Computed values

Compound, System, Method, Remark, Result
Co on the Al site at the coincidence interface between RhAl(110) and O-terminated α-quartz SiO₂(0001), "areal solute density 1/1.25 nm⁻², commensurate 10:6 surface cells, θ = 0°, ε(SiO₂) = 0.9%, -1.1%", RPBE, "not checked against measurements; an idealized interface, with no sites tried inside the SiO2; the partner has distorted", energy of the solute at its most stable segregation site minus that on a substitutional site in bulk RhAl 0.47 eV
Σ3 (112)[11̄0] symmetric tilt CSL boundary in CsCl-type RhAl with Al substituted by Ag, "substitutional at the most open Al site, one solute per 0.87 nm²", DFT-r2SCAN, not checked against measurements, segregation energy relative to a substitutional site in bulk RhAl (negative = favorable segregation) 0.03 eV